DFT results

With optB86b-vdW on r2SCAN geometries, we obtain for vacancy-mediated migration of Sb in cubic ruthenium monosilicide [Pm-3m, cubic] (on the Si sublattice, in a pair with one Si vacancy) (remark: not checked against measurements) a solute-vacancy binding energy (positive if they attract) of 0.51 eV.

With r2SCAN on r2SCAN+rVV10 geometries, we obtain for a C atom (bonded to 2 H, O and C) of intact adsorbed EtOH on α-Al2O3 with a hydroxylated (0001) facet carrying terminal OH at 5.1 nm⁻² and bridged OH at 5.1 nm⁻² (surface coverage 0.73 nm⁻²) (remark: a bond of the surface opens) a Bader charge of C (ground state) of 0.49 e, a Bader charge of C (with the core hole, counting its charge) of -0.58 e and an adsorbate's gain of Bader electrons with the core hole (which overstates the charge transfer) of 0.12.